First-principles data

Formula & Symmetry & System & Method & Nearest N–Fe separation [Å] & Separation of the nitrogen atom from the closest ideal N-neighboring iron lattice site [Å] & Jump length of N [Å] \\
\hline
Fe & Im$\bar{3}$m & N diffusing interstitially, FM, at the highest saddle point for 3D diffusion, N coordinated by 4 Fe & RPBE & 1.80 & 1.60 & 1.43 \\